{"formula": "C5Mo2Si3 (010) surface", "sg": "#44", "case": "film thickness 15.3 Å", "xc": "LDA", "work function [eV]": 5.35}
{"formula": "Au2BiPd2 (100) surface", "sg": "#127", "case": "film thickness 7.2 Å", "xc": "PBEsol", "remark": "doubtful: the cells may differ in a second way, such as a distortion that only some of them made, so their differences needn't come from the stated change", "work function [eV]": 4.12}
{"formula": "Cs2Ni3S4 (110) surface", "sg": "#69", "case": "film thickness 10.1 Å", "xc": "PBEsol", "work function [eV]": 3.64}
{"formula": "InGaAsSb", "sg": "P4mm", "case": "(110) surface, 10.8 Å film", "xc": "HSE06", "work function [eV]": 4.30}
{"formula": "ZrAuIn", "sg": "P63/mmc", "case": "(11-20) surface, 4.8 Å film", "xc": "r²SCAN+SOC", "work function [eV]": 4.35}
{"formula": "Ti4Mo3", "case": "(10-11) film, about 11 Å thick ({433} on the underlying cubic axes), with Nb for the outermost Ti", "xc": "r2SCAN", "work function [eV]": 3.38}
{"formula": "Ga2In3Mg4", "case": "(110)-cut slab, roughly 8 angstroms thick, using the ordered phase's crystallographic axes, outermost indium atoms replaced by mercury", "xc": "HSE06", "work function [eV]": 3.87}
{"formula": "CaAg2Ga", "sg": "R-3m", "case": "(10-10) surface, 5.2 Å film", "xc": "HSE06", "work function [eV]": 3.16}
{"formula": "L12 Rh3V (311) surface", "case": "film thickness 6.8 Å", "xc": "HSE12s", "work function [eV]": 4.42}
{"formula": "GaGeNb4 (101) surface", "sg": "#124", "case": "film thickness 6.0 Å", "xc": "r²SCAN+SOC", "work function [eV]": 3.90}
{"formula": "Ba2Pt2In", "sg": "C2/c", "case": "(010) surface, 12.4 Å film", "xc": "r²SCAN+SOC", "work function [eV]": 2.65}
{"formula": "CNVZr (11-20) surface", "sg": "#166", "case": "film thickness 4.6 Å", "xc": "r2SCAN", "work function [eV]": 3.40}